GGA-PBEsol gives the (11-20) surface of Hg2SSe (space group P3m1) (4.3 Å film) an electron affinity of 4.08 eV.
r²SCAN predicts that the (11-20) surface of V2AlC MAX phase (space group P63/mmc) (4.3 Å film) (remark: doubtful: the average over energy may be far from the value at the Fermi level itself, and can even change the other way) has a density of states within about 0.2 eV of the Fermi level of 0.461 states/eV per atom.
PET-OMAD-S (machine-learned potential) gives the V2Cl(001) surface (space group No. 21) (11.5-Å-thick slab) a surface energy of 3.98 J/m².
DFT-LDA gives the TiNbO4(100) surface (space group No. 44) (7.8-Å-thick slab) a calculated band gap of 0.00 eV.
GGA-PBEsol gives a neutral O-site vacancy (site 3 of 8) in silicon(IV) oxide (SiO2) (space group No. 1) (24-atom host supercell) a mean outward shift of the defect site's first shell of neighbours of -0.237 Å and a largest shift of a host atom of 0.367 Å.
rSCAN gives dipotassium manganese tetrafluoride (K2MnF4) (space group No. 139) a largest spin moment on one atom of 4.506 μB. Experimentally, it has an ordered moment of 4.54 μB (K2NiF4 type, single crystal, for Mn, 4.2 K, neutron scattering).
GGA-PBE gives the (100) surface of NaBiS2 (space group Fdd2) (8.1 Å film) a surface energy of 0.28 J/m².
GGA-PBEsol gives the NiCu2(010) surface (space group No. 71) (10.6-Å-thick slab) a work function of 4.89 eV.